Relaxed structures from a DFT study of the reaction Ge-O-H* + Ti(OMe)4 → Ge-O-Ti(OMe)3* + MeOH (next cycle's ligand exchange; following O-H* + GeCl4 → O-GeCl3* + HCl and then O-GeCl3* + H2O → O-GeCl2(OH)* + HCl and then O-GeCl2(OH)* + H2O → O-GeCl(OH)2* + HCl and then O-GeCl(OH)2* + H2O → O-Ge(OH)3* + HCl; the grafted Ge is bonded to one O of the surface) on α-cristobalite SiO2(101) with 4.9 single silanols per nm²

They can include metastable forms, forms that only their symmetry keeps from distorting, and reference structures, such as a clean host or a free molecule. Many lattices were held, and may come from another functional. Learned potentials proposed many of the starting structures, and made any amorphous part.

A slab (4 C, 1 Ge, 30 H, 71 O, 32 Si and 1 Ti atoms), relaxed in r2SCAN+rVV10 with the first 40 atoms held:
139
Lattice="12.8567 0 0 -2.0524 12.6918 0 0 0 27.5" pbc="T T F"
H 7.08 2.814 6
H 3.353 5.987 6
H -0.375 9.16 6
H 8.755 12.333 6
H 1.73 0.184 6.474
H 10.859 3.357 6.474
H 7.132 6.53 6.474
H 3.405 9.703 6.474
O 5.86 1.102 7.332
O 2.133 4.275 7.332
O 11.262 7.448 7.332
O 7.535 10.621 7.332
Si 6.589 2.542 7.355
Si 2.862 5.715 7.355
Si -0.866 8.888 7.355
Si 8.264 12.061 7.355
Si 2.254 0.294 7.843
O 9.266 0.518 7.774
Si 11.383 3.467 7.843
O 5.539 3.691 7.774
Si 7.656 6.64 7.843
O 1.812 6.864 7.774
Si 3.929 9.813 7.843
O 10.942 10.037 7.774
O 0 2.816 7.898
O 9.129 5.989 7.898
O 5.402 9.162 7.898
O 1.675 12.335 7.898
Si 5.232 0.017 8.345
O 2.383 1.84 8.29
Si 1.505 3.19 8.345
O 11.512 5.013 8.29
Si 10.634 6.363 8.345
O 7.785 8.186 8.29
Si 6.907 9.536 8.345
O 4.058 11.358 8.29
O 7.806 2.577 8.414
O 4.078 5.75 8.414
O 0.351 8.923 8.414
O 9.48 12.096 8.414
Si 5.38 4.893 8.843
Si 1.65 8.064 8.849
Si 10.779 11.239 8.847
Si 9.105 1.718 8.851
O 10.41 2.672 8.867
O 6.68 5.851 8.865
O 2.95 9.024 8.868
O -0.772 12.193 8.869
O 5.211 0.635 9.839
O 1.56 3.815 9.832
O 10.668 7.013 9.822
O 6.91 10.196 9.824
O 8.906 1.129 10.341
O 5.211 4.277 10.323
O 1.457 7.458 10.333
O 10.579 10.654 10.339
Si 4.686 0.43 11.347
O 0.207 2.122 11.304
Si 0.949 3.556 11.296
O 9.344 5.301 11.276
Si 10.07 6.745 11.295
O 5.561 8.511 11.275
Si 6.336 9.927 11.311
O 1.884 11.692 11.471
O -0.11 4.722 11.641
O 9.034 7.917 11.68
Si 9.502 1.31 11.837
O 3.657 1.61 11.756
Si 5.801 4.516 11.811
Si 2.03 7.608 11.84
Si -1.702 10.812 11.841
O 5.308 11.096 11.755
O 10.972 0.648 11.939
O 7.253 3.842 11.993
O 3.504 6.966 11.972
O -0.224 10.167 11.95
O 5.944 6.082 12.146
O 9.657 2.869 12.224
O 2.158 9.17 12.243
Si 12.486 1.031 12.349
Si 5.028 7.405 12.331
O -1.553 12.363 12.272
O 5.935 0.522 12.36
O 2.127 3.628 12.406
Si 8.781 4.223 12.352
O 11.277 6.781 12.376
O 7.553 9.943 12.371
Si 1.286 10.516 12.402
Si 3.476 2.836 12.804
O 4.763 3.802 12.823
Si -0.298 5.878 12.761
O 1.014 6.822 12.824
Si 8.852 9.081 12.799
O 10.16 10.034 12.844
Si 5.146 12.305 12.821
O 8.514 0.547 12.861
O -0.246 1.678 13.84
O 5.2 8 13.818
O 8.854 4.828 13.854
H -0.69 8.697 14.04
O 1.376 10.905 13.97
H 9.73 5.027 14.209
O -0.639 5.199 14.203
O 3.256 2.321 14.334
H -0.326 4.298 14.343
O 8.684 8.479 14.292
O 4.842 11.816 14.336
H 0.038 1.067 14.533
H 3.319 5.471 14.511
H 4.507 7.74 14.486
H 7.866 7.998 14.461
H 4.423 10.958 14.589
H 4.024 1.885 14.757
H 2.139 1.126 14.988
C -0.649 8.629 15.13
H 3.474 12.647 15.14
Ge 1.26 11.964 15.34
O 1.873 0.258 15.372
H 1.796 5.832 15.355
C 2.885 5.942 15.4
O 3.251 7.31 15.431
O 4.692 0.346 15.497
H 11.514 7.847 15.453
O 0.649 8.311 15.555
H -0.977 9.586 15.556
O 3.67 9.966 15.781
H 5.663 9.408 15.917
Ti 2.281 8.73 16.14
H 3.269 5.43 16.29
C 4.857 9.782 16.556
O 1.16 10.762 16.648
H 5.164 10.74 16.989
H 4.696 9.066 17.371
H 1.546 11.097 17.467
O 2.235 8.39 17.911
H 0.422 7.414 18.155
C 1.244 7.834 18.745
H 1.687 7.042 19.358
H 0.839 8.604 19.412

A slab (4 C, 1 Ge, 30 H, 71 O, 32 Si and 1 Ti atoms), relaxed in r2SCAN+rVV10 with the first 40 atoms held:
139
Lattice="12.8567 0 0 -2.0524 12.6918 0 0 0 27.5" pbc="T T F"
H 7.08 2.814 6
H 3.353 5.987 6
H -0.375 9.16 6
H 8.755 12.333 6
H 1.73 0.184 6.474
H 10.859 3.357 6.474
H 7.132 6.53 6.474
H 3.405 9.703 6.474
O 5.86 1.102 7.332
O 2.133 4.275 7.332
O 11.262 7.448 7.332
O 7.535 10.621 7.332
Si 6.589 2.542 7.355
Si 2.862 5.715 7.355
Si -0.866 8.888 7.355
Si 8.264 12.061 7.355
Si 2.254 0.294 7.843
O 9.266 0.518 7.774
Si 11.383 3.467 7.843
O 5.539 3.691 7.774
Si 7.656 6.64 7.843
O 1.812 6.864 7.774
Si 3.929 9.813 7.843
O 10.942 10.037 7.774
O 0 2.816 7.898
O 9.129 5.989 7.898
O 5.402 9.162 7.898
O 1.675 12.335 7.898
Si 5.232 0.017 8.345
O 2.383 1.84 8.29
Si 1.505 3.19 8.345
O 11.512 5.013 8.29
Si 10.634 6.363 8.345
O 7.785 8.186 8.29
Si 6.907 9.536 8.345
O 4.058 11.358 8.29
O 7.806 2.577 8.414
O 4.078 5.75 8.414
O 0.351 8.923 8.414
O 9.48 12.096 8.414
Si 1.645 8.061 8.845
Si 10.776 11.238 8.845
Si 9.105 1.719 8.851
O 10.411 2.671 8.867
Si 5.382 4.898 8.853
O 6.685 5.85 8.863
O 2.95 9.017 8.869
O -0.773 12.191 8.869
O 5.237 0.635 9.841
O 1.553 3.79 9.846
O 10.673 7.013 9.82
O 6.955 10.171 9.829
O 8.901 1.144 10.348
O 1.403 7.433 10.311
O 10.543 10.648 10.328
O 5.217 4.364 10.369
O 9.319 5.283 11.233
O 5.536 8.484 11.234
Si 4.648 0.402 11.324
O 0.152 2.126 11.326
Si 0.932 3.541 11.311
Si 10.047 6.727 11.274
Si 6.334 9.887 11.289
O 1.796 11.689 11.356
O -0.102 4.736 11.643
O 8.995 7.892 11.647
O 3.659 1.617 11.72
O 5.312 11.086 11.657
Si 1.967 7.622 11.813
Si 11.109 10.8 11.832
Si 9.459 1.319 11.859
Si 5.742 4.586 11.888
O 3.435 6.963 11.932
O -0.281 10.136 11.929
O 10.927 0.665 11.997
O 7.207 3.941 12.092
O 2.125 9.191 12.152
O 9.581 2.875 12.272
O 5.842 6.138 12.331
Si 4.92 7.475 12.345
Si 1.235 10.524 12.334
O -1.595 12.352 12.259
O 5.86 0.418 12.398
Si 12.457 1.025 12.376
O 2.093 3.58 12.44
Si 8.76 4.264 12.368
O 11.227 6.759 12.381
O 7.497 9.879 12.41
O 8.444 0.539 12.849
Si 3.454 2.794 12.819
O 4.707 3.806 12.848
Si -0.326 5.886 12.761
O 0.955 6.87 12.829
Si 8.827 9.033 12.791
O 10.095 10.036 12.828
Si 5.121 12.241 12.767
O 8.937 4.944 13.837
O 4.928 8.256 13.761
O -0.241 1.638 13.876
O 1.356 10.954 13.867
H 9.844 5.012 14.169
O -0.676 5.199 14.199
O 4.859 11.577 14.24
O 3.264 2.205 14.322
H 8.317 7.5 14.322
O 8.72 8.373 14.266
H -0.983 8.5 14.291
H 4.835 10.608 14.265
H -0.286 4.334 14.376
H 4.17 8.061 14.395
H 0.093 1.023 14.543
H 3.238 5.858 14.467
H 4.021 1.713 14.71
H 2.146 1.004 15.077
H 3.417 12.464 15.06
H 1.728 6.029 15.382
C 2.791 6.293 15.369
O 2.959 7.707 15.352
C -0.98 8.56 15.384
Ge 1.231 11.809 15.389
O 1.866 0.146 15.464
O 4.692 0.197 15.476
H -1.198 9.594 15.682
H 11.091 7.905 15.769
O 0.268 8.16 15.888
H 3.282 5.86 16.249
H 5.166 8.389 16.474
Ti 1.839 8.767 16.461
O 3.768 9.863 16.605
O 1.29 10.581 16.59
H 5.839 10.016 16.738
C 5.041 9.324 17.014
H 3.612 10.723 17.016
O 1.949 8.053 18.106
H 5.044 9.136 18.09
H 0.38 6.706 18.18
C 1.069 7.237 18.847
H 1.649 6.507 19.42
H 0.484 7.848 19.543

A slab (4 C, 1 Ge, 30 H, 71 O, 32 Si and 1 Ti atoms), relaxed in r2SCAN+rVV10 with the first 40 atoms held:
139
Lattice="12.8567 0 0 -2.0524 12.6918 0 0 0 27.5" pbc="T T F"
H 7.08 2.814 6
H 3.353 5.987 6
H -0.375 9.16 6
H 8.755 12.333 6
H 1.73 0.184 6.474
H 10.859 3.357 6.474
H 7.132 6.53 6.474
H 3.405 9.703 6.474
O 5.86 1.102 7.332
O 2.133 4.275 7.332
O 11.262 7.448 7.332
O 7.535 10.621 7.332
Si 6.589 2.542 7.355
Si 2.862 5.715 7.355
Si -0.866 8.888 7.355
Si 8.264 12.061 7.355
Si 2.254 0.294 7.843
O 9.266 0.518 7.774
Si 11.383 3.467 7.843
O 5.539 3.691 7.774
Si 7.656 6.64 7.843
O 1.812 6.864 7.774
Si 3.929 9.813 7.843
O 10.942 10.037 7.774
O 0 2.816 7.898
O 9.129 5.989 7.898
O 5.402 9.162 7.898
O 1.675 12.335 7.898
Si 5.232 0.017 8.345
O 2.383 1.84 8.29
Si 1.505 3.19 8.345
O 11.512 5.013 8.29
Si 10.634 6.363 8.345
O 7.785 8.186 8.29
Si 6.907 9.536 8.345
O 4.058 11.358 8.29
O 7.806 2.577 8.414
O 4.078 5.75 8.414
O 0.351 8.923 8.414
O 9.48 12.096 8.414
Si 9.102 1.72 8.846
Si 5.38 4.895 8.849
O 10.41 2.669 8.869
O 6.682 5.851 8.864
Si 1.648 8.061 8.853
O 2.952 9.018 8.868
Si 10.778 11.242 8.859
O -0.77 12.189 8.866
O 5.229 0.632 9.842
O 1.564 3.8 9.837
O 10.686 7.007 9.821
O 6.935 10.176 9.826
O 8.854 1.149 10.335
O 5.21 4.326 10.35
O 1.44 7.445 10.333
O 10.558 10.72 10.374
O 0.175 2.066 11.235
O 9.286 5.258 11.184
O 5.466 8.477 11.186
Si 4.61 0.381 11.313
Si 0.921 3.506 11.284
Si 10.034 6.693 11.255
Si 6.271 9.88 11.261
O 1.767 11.659 11.306
O -0.138 4.688 11.601
O 8.974 7.857 11.61
O 5.258 11.075 11.648
O 3.617 1.59 11.712
Si 9.408 1.318 11.843
Si 5.713 4.539 11.874
Si 1.93 7.632 11.865
Si 11.046 10.846 11.917
O 10.876 0.663 11.952
O 7.186 3.919 12.103
O 3.414 7.029 12.075
O -0.336 10.218 12.069
O 2.029 9.194 12.237
O 9.55 2.867 12.276
Si 8.738 4.26 12.345
O 5.831 6.104 12.265
Si 4.944 7.451 12.335
O 5.812 0.396 12.4
Si 12.381 1.099 12.366
O 2.061 3.554 12.43
O 11.189 6.703 12.388
O 7.433 9.845 12.386
Si 1.208 10.578 12.386
O -1.726 12.38 12.446
Si -0.358 5.815 12.743
Si 8.754 8.984 12.75
O 8.399 0.53 12.832
Si 3.413 2.756 12.828
O 4.673 3.771 12.83
O 0.908 6.821 12.829
O 10.018 9.986 12.828
Si 5.075 12.228 12.767
O 12.454 1.96 13.731
O 8.968 4.987 13.792
O 5.108 8.183 13.787
O 1.473 11.145 13.85
H 8.186 11.652 14.02
H 9.879 4.953 14.123
H -0.452 4.127 14.175
O -0.696 5.066 14.153
H 8.665 7.321 14.234
H 6 8.167 14.16
O 8.442 8.26 14.177
O 4.878 11.565 14.246
O 3.22 2.163 14.32
H 4.702 10.615 14.256
H 12.29 1.571 14.639
H 3.924 1.559 14.702
H -0.037 8.898 14.816
C 8.205 11.647 15.112
H 3.263 12.571 15.073
H 2.153 1.171 15.333
H 11.129 9.07 15.351
O 4.529 0.255 15.501
O -0.576 10.759 15.539
H 7.507 10.886 15.474
Ge 1.13 11.698 15.487
H 7.891 12.631 15.478
C -0.691 9.336 15.576
O 9.502 11.353 15.57
O 1.943 0.328 15.794
O 12.293 1.136 16.176
H 0.71 2.776 16.316
Ti -1.899 12.087 16.265
H -0.402 8.96 16.561
O 1.705 10.67 16.803
C -0.103 2.285 16.866
H 11.927 2.996 16.97
H 2.525 11.048 17.142
H 0.265 2.02 17.863
O -1.899 11.751 18.014
H 9.402 10.518 18.593
C 10.035 11.321 18.987
H 9.398 12.156 19.296
H 10.583 10.95 19.858

A slab (4 C, 1 Ge, 30 H, 71 O, 32 Si and 1 Ti atoms), relaxed in r2SCAN+rVV10 with the first 40 atoms held:
139
Lattice="12.8567 0 0 -2.0524 12.6918 0 0 0 27.5" pbc="T T F"
H 7.08 2.814 6
H 3.353 5.987 6
H -0.375 9.16 6
H 8.755 12.333 6
H 1.73 0.184 6.474
H 10.859 3.357 6.474
H 7.132 6.53 6.474
H 3.405 9.703 6.474
O 5.86 1.102 7.332
O 2.133 4.275 7.332
O 11.262 7.448 7.332
O 7.535 10.621 7.332
Si 6.589 2.542 7.355
Si 2.862 5.715 7.355
Si -0.866 8.888 7.355
Si 8.264 12.061 7.355
Si 2.254 0.294 7.843
O 9.266 0.518 7.774
Si 11.383 3.467 7.843
O 5.539 3.691 7.774
Si 7.656 6.64 7.843
O 1.812 6.864 7.774
Si 3.929 9.813 7.843
O 10.942 10.037 7.774
O 0 2.816 7.898
O 9.129 5.989 7.898
O 5.402 9.162 7.898
O 1.675 12.335 7.898
Si 5.232 0.017 8.345
O 2.383 1.84 8.29
Si 1.505 3.19 8.345
O 11.512 5.013 8.29
Si 10.634 6.363 8.345
O 7.785 8.186 8.29
Si 6.907 9.536 8.345
O 4.058 11.358 8.29
O 7.806 2.577 8.414
O 4.078 5.75 8.414
O 0.351 8.923 8.414
O 9.48 12.096 8.414
Si 9.102 1.72 8.846
Si 5.381 4.895 8.849
O 10.41 2.668 8.868
O 6.682 5.851 8.864
Si 1.648 8.062 8.854
O 2.953 9.018 8.868
Si 10.778 11.242 8.857
O -0.77 12.188 8.867
O 5.234 0.632 9.841
O 1.568 3.796 9.839
O 10.689 7.006 9.821
O 6.933 10.173 9.828
O 8.856 1.149 10.335
O 5.209 4.323 10.347
O 1.44 7.458 10.339
O 10.547 10.716 10.368
O 0.185 2.056 11.236
O 9.296 5.249 11.18
O 5.48 8.469 11.194
Si 4.624 0.372 11.314
Si 0.931 3.495 11.288
Si 10.04 6.686 11.255
Si 6.281 9.874 11.269
O 1.789 11.644 11.301
O -0.128 4.677 11.608
O 8.977 7.844 11.615
O 3.624 1.574 11.713
O 5.265 11.062 11.666
Si 9.418 1.312 11.841
O 10.885 0.657 11.94
Si 5.718 4.53 11.87
Si 1.934 7.634 11.872
Si 11.051 10.837 11.904
O -0.329 10.208 12.032
O 7.193 3.911 12.092
O 3.418 7.029 12.07
O 9.56 2.862 12.277
Si 8.744 4.252 12.34
O 5.834 6.094 12.266
Si 4.95 7.442 12.339
O 2.03 9.191 12.272
O 5.828 0.389 12.398
Si 12.389 1.086 12.364
O 2.07 3.538 12.436
O 11.197 6.695 12.386
O 7.448 9.841 12.388
Si 1.206 10.578 12.381
O -1.718 12.367 12.441
Si -0.35 5.807 12.745
O 8.415 0.524 12.834
Si 3.424 2.74 12.83
O 4.681 3.759 12.826
O 0.915 6.814 12.833
Si 8.766 8.976 12.752
O 10.035 9.972 12.825
Si 5.089 12.224 12.778
O 12.456 1.945 13.731
O 8.967 4.983 13.787
O 5.105 8.165 13.795
O 1.404 11.175 13.841
H 8.285 11.656 14.032
H 9.876 4.945 14.124
H -0.451 4.122 14.178
O -0.688 5.063 14.158
H 8.665 7.312 14.233
H 5.994 8.157 14.174
O 8.467 8.257 14.185
O 3.251 2.145 14.323
H 4.699 10.643 14.315
O 4.907 11.585 14.268
H 12.342 1.553 14.642
H 3.98 1.551 14.679
H 0.05 8.938 14.831
C 8.324 11.678 15.124
H 11.179 9.152 15.211
H 3.402 12.579 15.176
H 2.265 1.142 15.414
O 4.612 0.275 15.465
H 7.632 10.928 15.518
Ge 1.273 11.694 15.515
H 8.017 12.672 15.472
C -0.66 9.326 15.569
O 9.631 11.396 15.564
O -0.462 10.726 15.738
O 2.069 0.297 15.878
O 12.428 1.16 16.205
H 0.846 2.803 16.225
Ti -1.793 12.103 16.332
H -0.521 8.797 16.521
O 2.078 10.653 16.688
C 0.059 2.334 16.83
H 12.093 3.049 16.941
H 1.518 9.914 16.945
H 0.471 2.109 17.819
O -1.891 11.823 18.094
H 9.241 10.905 18.769
C 9.895 11.751 19.008
H 9.304 12.673 18.979
H 10.296 11.617 20.017

A slab (4 C, 1 Ge, 30 H, 71 O, 32 Si and 1 Ti atoms), relaxed in r2SCAN+rVV10 with the first 40 atoms held:
139
Lattice="12.8567 0 0 -2.0524 12.6918 0 0 0 27.5" pbc="T T F"
H 7.08 2.814 6
H 3.353 5.987 6
H -0.375 9.16 6
H 8.755 12.333 6
H 1.73 0.184 6.474
H 10.859 3.357 6.474
H 7.132 6.53 6.474
H 3.405 9.703 6.474
O 5.86 1.102 7.332
O 2.133 4.275 7.332
O 11.262 7.448 7.332
O 7.535 10.621 7.332
Si 6.589 2.542 7.355
Si 2.862 5.715 7.355
Si -0.866 8.888 7.355
Si 8.264 12.061 7.355
Si 2.254 0.294 7.843
O 9.266 0.518 7.774
Si 11.383 3.467 7.843
O 5.539 3.691 7.774
Si 7.656 6.64 7.843
O 1.812 6.864 7.774
Si 3.929 9.813 7.843
O 10.942 10.037 7.774
O 0 2.816 7.898
O 9.129 5.989 7.898
O 5.402 9.162 7.898
O 1.675 12.335 7.898
Si 5.232 0.017 8.345
O 2.383 1.84 8.29
Si 1.505 3.19 8.345
O 11.512 5.013 8.29
Si 10.634 6.363 8.345
O 7.785 8.186 8.29
Si 6.907 9.536 8.345
O 4.058 11.358 8.29
O 7.806 2.577 8.414
O 4.078 5.75 8.414
O 0.351 8.923 8.414
O 9.48 12.096 8.414
Si 9.102 1.72 8.846
Si 5.38 4.895 8.849
O 10.411 2.669 8.869
O 6.682 5.851 8.865
Si 1.648 8.062 8.854
O 2.953 9.017 8.868
Si 10.778 11.242 8.856
O -0.77 12.188 8.867
O 5.236 0.634 9.84
O 1.566 3.793 9.841
O 10.689 7.004 9.822
O 6.933 10.171 9.829
O 8.856 1.149 10.335
O 5.208 4.323 10.348
O 1.44 7.46 10.341
O 10.548 10.715 10.367
O 0.181 2.054 11.24
O 9.298 5.242 11.177
O 5.481 8.463 11.195
Si 4.622 0.367 11.31
Si 0.929 3.492 11.29
Si 10.038 6.68 11.255
Si 6.28 9.869 11.269
O 1.789 11.638 11.285
O -0.128 4.675 11.611
O 8.972 7.836 11.613
O 3.62 1.566 11.713
O 5.264 11.057 11.668
Si 9.415 1.31 11.842
O 10.882 0.654 11.945
Si 5.716 4.526 11.872
Si 1.932 7.634 11.874
Si 11.05 10.833 11.903
O -0.33 10.206 12.032
O 7.191 3.909 12.091
O 3.415 7.028 12.074
O 9.558 2.858 12.282
Si 8.742 4.249 12.34
O 5.83 6.089 12.272
Si 4.948 7.44 12.342
O 2.028 9.191 12.278
O 5.823 0.381 12.397
Si 12.387 1.082 12.368
O 2.069 3.533 12.437
O 11.194 6.691 12.387
O 7.447 9.835 12.389
Si 1.206 10.581 12.374
O -1.721 12.362 12.442
Si -0.352 5.806 12.746
Si 8.765 8.969 12.75
O 8.411 0.521 12.833
Si 3.422 2.732 12.83
O 4.681 3.749 12.826
O 0.912 6.815 12.834
O 10.036 9.963 12.819
Si 5.086 12.22 12.778
O 12.454 1.938 13.737
O 8.965 4.984 13.785
O 5.102 8.164 13.797
O 1.408 11.201 13.824
H 8.283 11.679 14.003
H 9.873 4.945 14.124
H -0.449 4.123 14.184
O -0.687 5.064 14.161
H 8.661 7.303 14.226
H 5.992 8.166 14.173
O 8.47 8.25 14.184
O 3.247 2.137 14.323
H 4.691 10.644 14.321
O 4.907 11.584 14.27
H 12.345 1.54 14.646
H 3.974 1.544 14.681
H 0.083 8.932 14.802
C 8.337 11.672 15.094
H 11.209 9.13 15.17
H 3.403 12.583 15.18
H 2.26 1.128 15.437
O 4.612 0.273 15.474
C -0.634 9.311 15.538
H 7.653 10.909 15.479
O 9.652 11.379 15.507
Ge 1.279 11.685 15.509
H 8.035 12.655 15.473
O -0.447 10.71 15.718
O 2.073 0.281 15.899
O 12.431 1.131 16.208
H 0.834 2.784 16.265
Ti -1.791 12.075 16.317
H -0.497 8.776 16.486
O 2.098 10.631 16.661
C 0.048 2.297 16.857
H 1.534 9.9 16.936
H 12.075 3.002 16.977
H 0.456 2.057 17.845
O 10.932 11.744 18.068
H 9.243 10.698 18.641
C 9.841 11.563 18.944
H 9.201 12.453 18.947
H 10.22 11.396 19.957

A slab (4 C, 1 Ge, 30 H, 71 O, 32 Si and 1 Ti atoms), relaxed in r2SCAN+rVV10 with the first 40 atoms held:
139
Lattice="12.8567 0 0 -2.0524 12.6918 0 0 0 27.5" pbc="T T F"
H 7.08 2.814 6
H 3.353 5.987 6
H -0.375 9.16 6
H 8.755 12.333 6
H 1.73 0.184 6.474
H 10.859 3.357 6.474
H 7.132 6.53 6.474
H 3.405 9.703 6.474
O 5.86 1.102 7.332
O 2.133 4.275 7.332
O 11.262 7.448 7.332
O 7.535 10.621 7.332
Si 6.589 2.542 7.355
Si 2.862 5.715 7.355
Si -0.866 8.888 7.355
Si 8.264 12.061 7.355
Si 2.254 0.294 7.843
O 9.266 0.518 7.774
Si 11.383 3.467 7.843
O 5.539 3.691 7.774
Si 7.656 6.64 7.843
O 1.812 6.864 7.774
Si 3.929 9.813 7.843
O 10.942 10.037 7.774
O 0 2.816 7.898
O 9.129 5.989 7.898
O 5.402 9.162 7.898
O 1.675 12.335 7.898
Si 5.232 0.017 8.345
O 2.383 1.84 8.29
Si 1.505 3.19 8.345
O 11.512 5.013 8.29
Si 10.634 6.363 8.345
O 7.785 8.186 8.29
Si 6.907 9.536 8.345
O 4.058 11.358 8.29
O 7.806 2.577 8.414
O 4.078 5.75 8.414
O 0.351 8.923 8.414
O 9.48 12.096 8.414
Si 9.103 1.721 8.847
O 10.41 2.671 8.868
Si 5.38 4.894 8.851
O 6.682 5.851 8.865
Si 1.649 8.062 8.851
O 2.953 9.018 8.868
Si 10.777 11.238 8.855
O -0.773 12.189 8.869
O 5.233 0.644 9.836
O 1.553 3.811 9.833
O 10.7 7.009 9.819
O 6.926 10.175 9.831
O 8.876 1.152 10.34
O 1.443 7.45 10.333
O 5.209 4.323 10.351
O 10.552 10.675 10.355
O 9.289 5.282 11.19
O 5.499 8.484 11.229
Si 4.613 0.395 11.308
O 0.163 2.114 11.269
Si 0.927 3.541 11.292
Si 10.043 6.713 11.252
Si 6.288 9.896 11.284
O 1.771 11.671 11.285
O -0.122 4.732 11.618
O 8.994 7.894 11.587
O 3.616 1.6 11.705
O 5.273 11.082 11.688
Si 9.433 1.328 11.847
Si 5.718 4.526 11.875
Si 1.951 7.649 11.856
Si 11.073 10.831 11.881
O 10.899 0.671 11.97
O -0.314 10.186 12.029
O 7.198 3.913 12.09
O 3.426 7.028 12.062
O 2.069 9.212 12.223
O 9.575 2.884 12.27
Si 8.745 4.267 12.339
O 5.84 6.092 12.267
O -1.672 12.375 12.342
O 5.818 0.405 12.391
Si 12.418 1.083 12.366
O 2.081 3.592 12.42
O 11.191 6.736 12.393
Si 4.956 7.44 12.351
O 7.467 9.881 12.397
Si 1.221 10.583 12.358
Si 8.783 9.008 12.74
O 8.411 0.56 12.835
Si 3.41 2.758 12.834
O 4.688 3.756 12.839
Si -0.347 5.863 12.752
O 0.92 6.869 12.837
O 10.052 10.01 12.847
Si 5.086 12.257 12.787
O 12.533 1.824 13.801
O 8.963 4.996 13.79
O 5.084 8.135 13.822
O 1.439 11.161 13.823
H 9.869 4.952 14.132
O -0.692 5.155 14.18
H 8.666 7.297 14.165
H 5.975 8.172 14.192
O 8.495 8.25 14.157
O 3.173 2.163 14.311
H -0.336 4.265 14.312
O 4.91 11.653 14.292
H 4.62 10.735 14.367
H 8.392 11.823 14.371
H 12.383 1.209 14.564
H 3.876 1.566 14.702
H 0.515 8.807 14.865
H -1.253 8.792 15.018
H 10.064 0.667 15.178
H 3.351 12.685 15.239
C 8.521 12.397 15.295
O 4.526 0.325 15.489
H 2.073 0.986 15.463
C -0.322 9.065 15.522
Ge 1.289 11.65 15.502
O 9.904 12.625 15.544
O 1.938 0.087 15.815
O -0.311 10.465 15.782
H 8.061 11.851 16.123
H -0.238 8.493 16.454
H 8.561 8.917 16.516
Ti -1.749 11.625 16.525
O 2.233 10.663 16.627
H 1.764 9.863 16.88
O 10.068 10.245 16.902
H 10.058 8.206 17.153
C 9.383 9.067 17.219
H 8.989 9.128 18.239
O -1.522 12.293 18.178
H 10.097 11.22 19.444
C 10.683 12.146 19.413
H 12.062 0.301 19.589
H -1.429 12.12 20.215

A slab (1 Ge, 18 H, 67 O and 32 Si atoms), relaxed in r2SCAN+rVV10 with the first 40 atoms held:
118
Lattice="12.8567 0 0 -2.0524 12.6918 0 0 0 27.5" pbc="T T F"
H 7.08 2.814 6
H 3.353 5.987 6
H -0.375 9.16 6
H 8.755 12.333 6
H 1.73 0.184 6.474
H 10.859 3.357 6.474
H 7.132 6.53 6.474
H 3.405 9.703 6.474
O 5.86 1.102 7.332
O 2.133 4.275 7.332
O 11.262 7.448 7.332
O 7.535 10.621 7.332
Si 6.589 2.542 7.355
Si 2.862 5.715 7.355
Si -0.866 8.888 7.355
Si 8.264 12.061 7.355
Si 2.254 0.294 7.843
O 9.266 0.518 7.774
Si 11.383 3.467 7.843
O 5.539 3.691 7.774
Si 7.656 6.64 7.843
O 1.812 6.864 7.774
Si 3.929 9.813 7.843
O 10.942 10.037 7.774
O 0 2.816 7.898
O 9.129 5.989 7.898
O 5.402 9.162 7.898
O 1.675 12.335 7.898
Si 5.232 0.017 8.345
O 2.383 1.84 8.29
Si 1.505 3.19 8.345
O 11.512 5.013 8.29
Si 10.634 6.363 8.345
O 7.785 8.186 8.29
Si 6.907 9.536 8.345
O 4.058 11.358 8.29
O 7.806 2.577 8.414
O 4.078 5.75 8.414
O 0.351 8.923 8.414
O 9.48 12.096 8.414
Si 5.384 4.897 8.845
Si 10.774 11.236 8.849
Si 9.105 1.719 8.851
O 10.41 2.671 8.867
O 6.682 5.854 8.864
Si 1.65 8.063 8.854
O 2.951 9.024 8.866
O -0.773 12.188 8.87
O 1.54 3.794 9.844
O 10.688 7.023 9.813
O 6.939 10.206 9.813
O 5.208 0.613 9.851
O 8.889 1.149 10.348
O 5.234 4.324 10.346
O 1.475 7.459 10.342
O 10.521 10.648 10.329
O 9.326 5.286 11.205
O 5.479 8.543 11.194
Si 4.634 0.442 11.349
O 0.169 2.128 11.348
Si 0.923 3.557 11.315
Si 10.048 6.734 11.258
Si 6.293 9.939 11.262
O 1.771 11.742 11.485
O -0.114 4.753 11.641
O 8.982 7.892 11.61
O 3.663 1.681 11.713
O 5.284 11.138 11.652
Si 11.077 10.787 11.841
Si 9.461 1.324 11.854
Si 5.774 4.587 11.851
Si 1.987 7.668 11.867
O -0.306 10.138 11.917
O 10.926 0.667 11.97
O 7.231 3.94 12.094
O 3.466 7.058 12.087
O 5.905 6.158 12.196
O 2.1 9.237 12.222
O 9.602 2.881 12.262
Si 5 7.489 12.333
O -1.624 12.336 12.278
O 5.869 0.501 12.395
Si 12.447 1.024 12.387
O 2.094 3.634 12.434
Si 8.786 4.271 12.355
O 11.215 6.781 12.377
O 7.467 9.917 12.374
Si 1.178 10.549 12.409
Si 8.766 9.028 12.746
Si 3.463 2.863 12.808
O 4.72 3.871 12.833
Si -0.333 5.908 12.758
O 0.956 6.879 12.836
O 10.063 9.995 12.826
Si 5.101 12.29 12.772
O 8.452 0.552 12.856
O 9.009 4.972 13.81
O 5.2 8.179 13.797
O 12.571 1.626 13.888
O 1.18 10.931 13.965
H 9.915 4.934 14.152
O -0.713 5.231 14.191
H 6.1 8.14 14.154
O 8.397 8.322 14.166
O 4.782 11.629 14.233
O 3.285 2.292 14.318
H 8.747 7.435 14.319
H 4.91 10.676 14.324
H -0.236 4.435 14.449
H 0.149 1.043 14.533
H 4.026 1.773 14.7
H 2.131 1.197 15.015
H 3.317 12.446 15.135
O 1.776 0.355 15.382
Ge 1.069 11.919 15.385
O 4.579 0.227 15.466
O 0.901 10.76 16.676
H 0.703 11.188 17.516
